{"formula": "AlGa2In3P4Sb2", "sg": "Cm, #8", "xc": "PBEsol", "mixing enthalpy with respect to Cm In5AlP4Sb2 and Cm Ga5AlP4Sb2 [meV per atom]": 21.91}